N₆Ti₃V₂Zr (space group Pmm2) (ε_biax = -0.8% in the (001) plane) was studied in PET-MAD-S 1.6 (machine-learned potential), where its energy relative to the unstrained cell equals 1.895 meV/atom and its mean in-plane stress, positive in tension equals -3.951 GPa.